Crystal; Space group; Theory; Result
HfZr₂CN₂; P3̄m1; PBEsol; "elastic constant C33 446.4 GPa; elastic constant C44 197.1 GPa; ν_H 0.225; longitudinal wave speed c_L in a polycrystal 7.288 km s⁻¹; polycrystalline transverse sound velocity 4.340 km s⁻¹; Θ_D (elastic) 624.9 K"
MoGeSi; I4mm; PBEsol; "elastic constant C33 432.8 GPa; elastic constant C44 181.8 GPa"
RuNiAl2; P4/mmm; PBEsol; "elastic constant C33 335.9 GPa; elastic constant C44 116.2 GPa"
MnNbC₂; P6₃/mmc; PBEsol; "elastic constant C33 729.1 GPa; elastic constant C44 239.2 GPa; ν_H 0.277; longitudinal wave speed c_L in a polycrystal 8.567 km s⁻¹; polycrystalline transverse sound velocity 4.759 km s⁻¹; Θ_D (elastic) 746.0 K"
WMoAl₁₀; P312; PBE; "elastic constant C33 275.3 GPa; elastic constant C44 106.3 GPa; ν_H 0.185"
InBP2; P3m1; PBEsol; "elastic constant C33 259.2 GPa; elastic constant C44 40.28 GPa"
Cs₂AgGaCl₆; P3̄m1; PBE; "elastic constant C33 29.87 GPa; elastic constant C44 1.16 GPa; ν_H 0.316"
FeCoPtNi; P4mm; LDA; "elastic constant C33 321.4 GPa; elastic constant C44 154.9 GPa; max. atomic spin moment m_s 2.540 μB; ν_H 0.299; longitudinal wave speed c_L in a polycrystal 5.600 km s⁻¹; polycrystalline transverse sound velocity 3.000 km s⁻¹"
PbSiGe2; R3m; PBE; "elastic constant C33 91.31 GPa; elastic constant C44 26.21 GPa"
TaMoN₂; P3̄m1; PBE; "elastic constant C33 764.1 GPa; elastic constant C44 259.8 GPa; ν_H 0.238"
TiRuIrAl; P4mm; r2SCAN; "elastic constant C33 446.7 GPa; elastic constant C44 124.3 GPa; ν_H 0.287; longitudinal wave speed c_L in a polycrystal 6.032 km s⁻¹; polycrystalline transverse sound velocity 3.299 km s⁻¹; Θ_D (elastic) 454.7 K"
InAl₂N₂P; P3m1; PBEsol; "elastic constant C33 257.8 GPa; elastic constant C44 48.03 GPa; ν_H 0.322; hardness (Vickers, empirical estimate) 7.555 GPa; longitudinal wave speed c_L in a polycrystal 6.768 km s⁻¹; polycrystalline transverse sound velocity 3.470 km s⁻¹"
MgCdSnGeO₆; R3; PBEsol; "elastic constant C33 262.6 GPa; elastic constant C44 83.69 GPa; maximum phonon frequency at Γ (simulation cell) 691.3 cm^-1; mixing enthalpy with respect to R3 Mg₂SnGeO₆ and R3 Cd₂SnGeO₆ 10.02 meV per atom; ν_H 0.290; longitudinal wave speed c_L in a polycrystal 6.784 km s⁻¹"
Ge₄SeS₃; R3m; rev-vdW-DF2; "elastic constant C33 41.42 GPa; elastic constant C44 36.81 GPa; maximum phonon frequency at Γ (simulation cell) 210.6 cm^-1; mixing enthalpy with respect to R3m GeS and R3m GeSe 7.223 meV per atom; ν_H 0.244; longitudinal wave speed c_L in a polycrystal 4.172 km s⁻¹"
InSc₃O₆; R3; PBEsol; "elastic constant C33 244.5 GPa; elastic constant C44 78.29 GPa; maximum phonon frequency at Γ (simulation cell) 629.7 cm^-1; ν_H 0.314; longitudinal wave speed c_L in a polycrystal 7.649 km s⁻¹; polycrystalline transverse sound velocity 3.982 km s⁻¹"
In₂Te₅; I4/m; vdW-DF-C09; "elastic constant C33 54.35 GPa; elastic constant C44 7.06 GPa; maximum phonon frequency at Γ (simulation cell) 189.9 cm^-1; ν_H 0.277; longitudinal wave speed c_L in a polycrystal 2.693 km s⁻¹; polycrystalline transverse sound velocity 1.496 km s⁻¹"
HfNbCrN₃; P3m1; PBE; "elastic constant C33 296.9 GPa; elastic constant C44 67.30 GPa; ν_H 0.313; longitudinal wave speed c_L in a polycrystal 6.130 km s⁻¹; polycrystalline transverse sound velocity 3.201 km s⁻¹; Θ_D (elastic) 485.2 K"
InBNSb; P3m1; PBEsol; "elastic constant C33 224.6 GPa; elastic constant C44 28.45 GPa; ν_H 0.296; longitudinal wave speed c_L in a polycrystal 4.967 km s⁻¹; polycrystalline transverse sound velocity 2.672 km s⁻¹; Θ_D (elastic) 344.5 K"
InGaAlN₃; P3m1; PBE; "elastic constant C33 339.9 GPa; elastic constant C44 66.39 GPa; ν_H 0.277; hardness (Vickers, empirical estimate) 12.28 GPa; longitudinal wave speed c_L in a polycrystal 6.922 km s⁻¹; polycrystalline transverse sound velocity 3.845 km s⁻¹"
KMo₂AgC₂; P6̄m2; PBEsol; "elastic constant C33 214.5 GPa; elastic constant C44 37.49 GPa"
Au2CuSn3; P-3m1; PBEsol; "elastic constant C33 168.1 GPa; elastic constant C44 41.80 GPa"
CdSn2Cl6; P-31m; PBEsol; "elastic constant C33 44.12 GPa; elastic constant C44 17.19 GPa; ν_H 0.390; longitudinal wave speed c_L in a polycrystal 3.667 km s⁻¹; polycrystalline transverse sound velocity 1.556 km s⁻¹; Θ_D (elastic) 173.5 K"
WMoN₂; P3m1; LDA; "elastic constant C33 840.5 GPa; elastic constant C44 250.1 GPa"
Al₂CS; R3m; PBE; "elastic constant C33 145.3 GPa; elastic constant C44 42.30 GPa"